Simulation summary

When the gas-phase ion-pair formation e⁻ + B(NCO)3 → B(NCO)2⁺ + NCO⁻ + e⁻ is calculated with CCSD(T)//ωB97X-D3(BJ) (remark: not checked against measurements), the thermochemical threshold energy at 0 K is 8.75 eV. We ran ωB97X-D3(BJ) on the gas-phase adduct of WCl3F2 with HF preceding protonolysis to WCl2F3 and HCl (calculated as a doublet) and found that its H-Cl distance (bond that the reaction forms) is 2.32 Å and its H-Cl Mayer bond order (bond that the reaction forms) is 0.08.